Calculations on Ta-O bond breaking by H3PO4(aq) in Ta2O5 modeled as a TaO(OH)2-OTaO(OH)2 cluster (1 extra explicit water, etchant concentration 1 mol dm⁻³, route on which the metal binds the new group first) with PBE0-D3(BJ)/SMD//B3LYP-D4 (remark: this method missed its lab check; the change with temperature is unreliable; the metal has fewer neighbors than in many solids, so may react far more easily than its film; the metal may hold too few waters; ωB97M-V's barriers on metals are below measured ones; forms with a further bridge, which can be much lower, were left out) yield a log10 of the Eyring rate per bond in s⁻¹ (80 °C, 1 mol/L of etchant) of 4.3 and a log10 of the Eyring rate per bond in s⁻¹ (160 °C, 1 mol/L of etchant) of 5.8.
Calculations on the yttrium-tin pair (Y_Hf–Sn_Hf) in monoclinic hafnium oxide in No. 14 (spin-1/2 center with charge 0 and roughly C1 symmetry) with r2SCAN on HSE06 geometries yield a net spin on all the Hf atoms of -0.02 electrons, a net spin on all the O atoms of 1.02 electrons, a net spin on all the Sn atoms of -0.01 electrons and a net spin on all the Y atoms of 0.01 electrons.
With PBEsol, we obtain for cubic cobalt aluminide (CoAl) in No. 221 ([111] compression with full transverse and shear relaxation) a true compressive stress (at 0.8% compressive strain) of 3.00 GPa, a true compressive stress (at 2% compressive strain) of 7.93 GPa, a true compressive stress (at 4% compressive strain) of 17.4 GPa, a true compressive stress (at 6% compressive strain) of 28.6 GPa, a true compressive stress (at 8% compressive strain) of 41.9 GPa and a true compressive stress (at 10% compressive strain) of 57.6 GPa.
With r2SCAN+rVV10 with PBEsol's Born charges and ε∞, we obtain for Mg-doped rock-salt BaO (1 Mg replacing Ba in 16 formula units) (zero-stress R3m structure, apc ≤ bpc ≤ cpc, single domain, fixed strain, T = 0 K) (remark: not checked against measurements; the cell is polar, so this may be a frozen ferroelectric's response) a permittivity between fields of ±1 MV/cm (along c) of 34.8, a polarization induced by 1 MV/cm (along c, in the stiffer sense) of 2.94 μC/cm², an energy density stored at 1 MV/cm (along c, in the stiffer sense) of 1.46 J/cm³, a polarization induced by 1 MV/cm (along c, in the softer sense) of 3.04 μC/cm² and an energy density stored at 1 MV/cm (along c, in the softer sense) of 1.52 J/cm³.
With r2SCAN+rVV10, we obtain for one He atom in amorphous Hf2Si2O5N2 (at one cell's bottleneck, in a ring of 2 Hf, 6 Si, 1 N and 7 O atoms, centred 1.97 Å from the nearest atom of the undisturbed glass, closest contact He to O 2.19 Å) (remark: a learned potential made the glass) a length of the hop over the barrier of 3.3 Å, a largest net move of an atom of the glass in the hop over the barrier of 0.2 Å, a barrier of that single hop from its shallower side (at coarser settings) of 0.02 eV and a barrier of that single hop from its deeper side (at coarser settings) of 0.63 eV.
Calculations on the Al-N pair (Al on Si's site and N off-centre on a vacant Ni site) in NiSi in Pnma (MnP type structure, 96-site supercell, 4.27 Å apart, on lattice sites 4.09 Å apart, sharing no host neighbours, N beside 3 Si and 1 Ni) with r2SCAN (remark: not checked against measurements; may include binding to the vacancy beside N; the interaction reaches far, so further shells and periodic images may matter) yield a binding energy (positive if they attract) of 0.085 eV.
Calculations on Be on Al's site next to a vacancy of N in wurtzite AlN in P63mc (net spin 1 μB at charge +1 and 0 μB at charge 0) with HSE06 (remark: such barriers missed their lab check, and real ones can be far lower) yield a classical capture barrier from the configuration-coordinate curves (electron capture at charge +1) of 1.59 eV, a Marcus capture barrier (electron capture at charge +1) of 1.58 eV, a classical capture barrier from the configuration-coordinate curves (hole capture at charge 0) of 0.12 eV and a Marcus capture barrier (hole capture at charge 0) of 0.08 eV.
With HSE06, we obtain for Si dangling bond (Ge, O, Si back bonds) near the interface in HfO2/SiO2/Si0.5Ge0.5(001) strained to match Si (0.4 Å into the Si0.5Ge0.5 from interface 4, the lower (001) face of Si0.5Ge0.5 against SiO2, total charge 0, reaction: Si• + H2 → Si-H + H) (remark: one path at one site in one model; this method missed its lab check) a reaction energy from separated reactants to separated products of 0.89 eV.
Calculations on oxygen vacancy near the a-La2O3/a-HfO2 interface (depth 5.8 Å in a-La2O3 from interface 2, site with 4 La bonds, Fermi level at the a-La2O3 valence-band maximum, referenced to O2 molecules) with r2SCAN (remark: one site in one model; includes a wider rearrangement of the stack; not converged with the cell's size; a lower structure may be missing; not checked against measurements) yield a formation energy (charge +2) of 0.74 eV.
Calculations on vanadium (V, which isn't a vacancy) on Si's site next to interstitial C in 4H-SiC in P63mc (4H polytype, charge 0, Cs symmetry, local vibrational mode: the 2nd highest of 3, an asymmetric Si-C-V stretch) with r2SCAN (remark: may lie within the host's longitudinal optical band) yield an isotope shift of the harmonic wavenumber (¹³C in place of ¹²C at the defect's C) of -20.4 cm-1.
Calculations on N on Si's site with added H near the interface of pseudomorphic Si0.75Ge0.25 on Si(001) (Si side of interface 1, d = 7.2 Å) with HSE06 (remark: one site in one model; not checked against measurements) yield a passivation reaction energy (negative if exothermic) exchanging atoms with H2 molecules (Fermi level at mid-gap of Si0.75Ge0.25) of -0.65 eV.
Calculations on an O atom (neighbours Ga at 1.86 Å (which has 5 O), Ga at 1.89 Å (3 O), In at 2.11 Å (5 O); 2.44 Å from the defect) at an O vacancy (charge 0; the missing O was bonded to 3 Ga; nearest metals Ga at 1.4 Å, Ga at 1.6 Å, Ga at 2.8 Å, Ga at 3.2 Å and Ga at 3.4 Å) in amorphous indium gallium oxide with an atomic In:Ga ratio of 1:5 (spectrum broadened by 1 eV, photon energies calibrated using the experimental ZnO peak) with LAK with a full core hole on r2SCAN geometries (remark: such values missed their lab check; a learned potential made the glass) yield an onset of the O K-edge absorption (where the cross-section reaches 0.25 Mb) of 532.45 eV, a centroid of the O K-edge absorption (over 528 to 548 eV) of 538.93 eV, a peak energy of the O K-edge absorption (1st of 2 peaks) of 534.1 eV and a peak energy of the O K-edge absorption (2nd of 2 peaks) of 540.8 eV.
Calculations on a Ga atom (bonded to 6 O at 1.93 to 2.12 Å) in amorphous In-Ga oxide (In:Ga = 1:2) (defect-free, quenched sample 3) with r2SCAN (remark: such values missed their lab check; a learned potential made the glass) yield a quadrupole coupling C_Q of ⁷¹Ga of -12.9 MHz and a field-gradient asymmetry η of 0.89.
Calculations on lanthanum interstitial in amorphous Nb2O5 (+3 charge state, average over supercells) with r2SCAN (remark: a learned potential made the glass) yield a Bader charge of La (at the start of migration) of 2.27 e, a net spin moment (at the start of migration) of 0.0 μB, a distance from La to its nearest atom (at the start of migration) of 2.34 Å and a strain energy of the glass (at the start of migration) of 2.37 eV.
With HSE06, we obtain for the scandium-niobium pair (Sc_Zr–Nb_Zr) in monoclinic zirconia in No. 14 (charge +1, spin 1/2, about C1 symmetry, nucleus: Sc with 7 O at 2.12 to 2.31 Å, part of the defect, 2.2 Å from the atom with the most spin) (remark: transition-metal guests' couplings missed their lab check; a lower, rearranged state exists) an isotropic ⁴⁵Sc hyperfine coupling a of -12.2 MHz and an axial ⁴⁵Sc hyperfine coupling b (A∥ = a + 2b) of 0.60 MHz.
Calculations on H* release from Mo((CH3)3CN)2(N(CH3)2)2* to form Mo(CH3C(CH2)(CH3)N)((CH3)3CN)(N(CH3)2)2* on Mo(321) bearing a coadsorbed B layer of 16.2 atoms per nm² (simulation cell of 1.67 nm² in the surface plane) with rev-vdW-DF2 (remark: this method missed its lab check on clean surfaces' barriers; the barrier may be far too high, as the path may not begin at the reactant's lowest pose) yield an energy of the transition state relative to the gas-phase reactant of -2.90 eV.
Calculations on W-doped MgZnO2 (Pmc2₁), 12.5% W_Zn, 2.6×10²¹ cm⁻³ (ordered alloy, periodic neutral dopants, undoped r2SCAN lattice parameters, site sym. m, w/o SOC) with HSE06 on r2SCAN geometries (remark: not checked against measurements; the host is distorted throughout the cell; another form is close in energy, and other methods may prefer it; the conduction band edge is ill-defined) yield a shift on doping of the lowest level into which the conduction band edge splits (majority spin) of -2.192 eV, a spectral weight of the lowest level into which the conduction band edge splits (majority spin) of 30 %, a shift on doping of the second-lowest level into which the conduction band edge splits (majority spin) of 1.423 eV and a spectral weight of the second-lowest level into which the conduction band edge splits (majority spin) of 48 %.
With ωB97M-V/C-PCM//B3LYP-D4, we obtain for the aqueous oxidation of the Si-Sb bond of Si(OH)3-SbH2 (a cluster model of antimony-doped silicon) by HO2⁻ (3 further explicit waters, etchant at 1 mol/L, multistep oxidation) (remark: this method missed its lab check) a Gibbs energy barrier at 25 °C (largest rise from the reactants or any minimum reached first) of 35.3 kJ/mol and a log10 of the Eyring rate per bond in s⁻¹ (25 °C, 1 mol/L of etchant) of 6.6.
Calculations on the etch step *OH + *OH → *O + H2O(g) (H2O forming from OH and a neighbouring OH; once the site has reacted with 2 HF) on (110)-oriented RuO2 with a clean surface (lateral cell area of 1.18 nm²) with RPBE//r2SCAN+rVV10 (remark: not checked against measurements; its electronic state is in doubt; other bonds change too; r2SCAN+rVV10's magnetism here may be an artefact; the initial surface may have a lower form) yield a reaction energy (to the separated products) of 2.00 eV, a reaction energy (to the separated products, at the best site found) of 1.17 eV and a reaction energy (to the adsorbed products, before desorption) of 0.69 eV.
With rev-vdW-DF2, we obtain for the surface reaction MoCl4(a) → MoCl3(a) + Cl(a) on the Si termination of Mo3Si(110) in the presence of 8.9 preadsorbed Si atoms per nm² (simulation cell of 1.35 nm² in the surface plane) (remark: this method missed its lab check on clean surfaces' barriers; no saddle was found on the path) an energy of the proposed path's top above the adsorbed reactant of 0.00 eV, an energy of the proposed path's top relative to the gas-phase reactant of -2.28 eV and an energy of the proposed path's top less that on the clean surface, both relative to the gas of 0.88 eV.
Calculations on gaseous PH2(NCO) (name: (isocyanato)phosphine) with binary-encounter-Bethe (BEB) theory on G0W0 levels//ωB97X-D3(BJ) (remark: this method missed its lab check) yield a peak total electron-impact ionization cross section of 8.74 Å².
Calculations on an intermediate of the gas-phase ligand exchange Cu(hfac)(vtms) + BH3 → CuH(vtms) + BH2OC(CF3)(CHC(CF3)(O)) (singlet, with both the old and the new bonds; hfac: hexafluoroacetylacetonate, vtms: vinyltrimethylsilane, SiC5H12) with ωB97X-D3(BJ) yield an entropy at 298 K and 1 bar relative to the separated reactants of -159.7 J/(mol K), a Cu-B distance (additional bond between the two reactants) of 2.16 Å, a Cu-B Mayer bond order (additional bond between the two reactants) of 0.37, a Cu-H distance (additional bond between the two reactants) of 1.88 Å, a Cu-H Mayer bond order (additional bond between the two reactants) of 0.22 and a total Hirshfeld charge on the first reactant's atoms of 0.30 e.
Calculations on Y on Ti's site in rutile TiO2 in P42/mnm (charge 0, spin 1/2, about C1 symmetry, nucleus: Ti with 6 O at 1.83 to 2.11 Å, 2.11 Å from the atom with the most spin) with PBEsol on HSE06 geometries (remark: the sign means little, as η is near 1) yield a quadrupole coupling eQVzz/h of ⁴⁷Ti of -18.8 MHz.
Calculations on Mg and Sn co-doped wurtzite GaN (12.5% and 12.5% of cation sites, respectively) (0 GPa, Ga36Mg6Sn6N48 quasirandom supercell, single configuration) with r2SCAN+rVV10 (remark: not checked against measurements) yield an electromechanical coupling kt² of 3.2 %.
With r2SCAN+rVV10, we obtain for the etch step (*Ge)3Ge(CH3) + H2O(g) → (*Ge)2Ge(CH3)(OH) + *GeH (H2O breaking the Ge-Ge back bond) on Ge(111), with one H on each top Ge atom (1.25 nm² cell) a change in the cell's outward dipole (at the transition state, from the surface before the step) of 0.12 e Å, a Hirshfeld charge of the reacting O atom (at the transition state) of -0.20 e, a Hirshfeld charge of the reacting H atom (at the transition state) of 0.01 e and a change in the cell's outward dipole (with the products adsorbed, from the surface before the step) of 0.12 e Å.
With HSE06, we obtain for the fluorine-calcium pair (F_O–Ca_Al) in alpha-alumina in No. 167 (charge +2, spin 1, about C1 symmetry, nucleus: Al with 6 O at 1.80 to 2.04 Å, 6.44 Å from the atom with the most spin) (remark: the isotropic part lacks core polarization) a principal ²⁷Al hyperfine value (smallest in size) of -7.23 MHz, a principal ²⁷Al hyperfine value (middle in size) of -7.61 MHz and a principal ²⁷Al hyperfine value (largest in size) of -8.42 MHz.
Calculations on gaseous Mn(hfac)2(C3H6O)2 (C3H6O has SMILES CC(C)=O) (from the crystal with space group Cc, an ordered model of a disordered crystal) with r2SCAN on an unrelaxed geometry taken from a crystal yield an energy of the S = 3/2 state relative to the S = 5/2 state of 142 kJ/mol and an energy of the S = 1/2 state relative to the S = 5/2 state of 188 kJ/mol.
With B3LYP-D4/C-PCM, we obtain for the first transition state in the aqueous oxidation of the Si-Si bond of Si(OH)F-Si on an edge of a ten-atom cage cut from silicon and capped with H, as on a (100) face (a cluster model of silicon) by H2SO5 (3 further explicit waters, etchant at 1 mol/L, its parts already together, multistep oxidation; at this point: Si-O forms and H transfer) a Si-Si distance (bond to the leaving group) of 2.365 Å, a magnitude of the imaginary frequency of 561 cm-1, a Si-O distance (forming bond) of 2.028 Å and an angle between the forming bond and the bond to the leaving group of 85 degrees.
With r2SCAN+rVV10, we obtain for calcium at the lead position (Ca_Pb) in rocksalt lead selenide a Bader charge of the Ca atom (defect charge 0) of 1.50 e.
With ωB97M-V/SMD//B3LYP-D4 with 12 explicit outer waters plus a DLPNO-CCSD(T) correction found without them, we obtain for the formation of [Rh(C5H7O2)(H2O)4]²⁺ and 2 H2O from [Rh(H2O)6]³⁺ and C5H7O2⁻ in aqueous solution (ligand, in any protonation state: acetylacetonate) (remark: the same calculation in ωB97M-V/SMD missed its lab check; the method's mean absolute error on like measurements is 2.3 log units) a log10 of the binding constant at 25 °C of 20.2.
Calculations on the hydrogen-beryllium pair (H_i–Be_Ga) in monoclinic gallium oxide (charge +1, spin 1/2, on the Ga site with 4 O at a mean 1.84 Å, about C1 symmetry, nucleus: O with 1 Be at 1.73 Å and 2 Ga at 1.93 to 2.11 Å, with the most spin) with r2SCAN on HSE06 geometries (remark: in a test radical the isotropic part was over 25% off the all-electron value) yield an isotropic ¹⁷O hyperfine coupling a of -97.6 MHz and an axial ¹⁷O hyperfine coupling b (A∥ = a + 2b) of -101 MHz.
With LAK on r2SCAN geometries, we obtain for a Ga atom (bonded to 4 O; 3.72 Å from the defect) at an O vacancy (charge +2; the missing O was bonded to 2 Ga and 1 Zn; nearest metals Ga at 1.9 Å, Ga at 2.0 Å, Zn at 2.0 Å, Zn at 3.2 Å and Ga at 3.3 Å) in amorphous gallium zinc oxide with an atomic Ga:Zn ratio of 2:1 (remark: such values missed their lab check; a learned potential made the glass; includes a lasting rearrangement of the glass; the sign means little, as η is near 1) a quadrupole coupling C_Q of ⁷¹Ga of 12.8 MHz.